LiNbO3-type magnesium titanate, oxygen-site hydrogen, 1 in 24 by HSE06 -> a-axis length 5.062 angstrom, c lattice constant 13.71 angstrom, avg. dopant–NN distance (4 neighbors) 2.108 angstrom, volume change per atom 0.387 %
Ga4Pt2RhBa (R-3m, No. 166), (10-10) facet, 6.1 Å film by PBEsol -> surface energy 1.3 J m⁻²
BaMg2AuAg (I4mm), Sr substituting for Ba, 1 in 5 by r²SCAN+SOC (remark: doubtful: it includes the strain energy of another functional's geometry) -> energy of substitution 0.0 eV
Ge3Si2C (P3m1, No. 156), silicon-site aluminum (site 1 of 2), 1 in 18 by HSE06 -> electronic density of states near the Fermi level (within about 0.4 eV) 0.052 states/eV per atom
Pt5Cr, (010)-oriented film, about 12 Å thick by HSE06 -> electronic density of states near the Fermi level (within about 0.2 eV) 0.661 states/eV per atom, spin polarisation in the vicinity of the Fermi level 27.36 %, maximum atom-resolved spin moment 3.154 Bohr magnetons
Ba2Nb5O9 (P4/mmm), N substituting for O (site 4 of 4), 1 in 18 by r2SCAN -> energy of substitution 2.6 eV
Mo2SSe2Te (Cm) by r²SCAN+rVV10 (remark: doubtful: it includes the strain energy of another functional's geometry) -> formation energy -0.7 eV/atom
Hg3Cd2S2Te3 (R3m, No. 160), (11-20) facet, 8.8 Å film by SevenNet-0 (machine-learned potential) -> surface energy 0.1 J m⁻²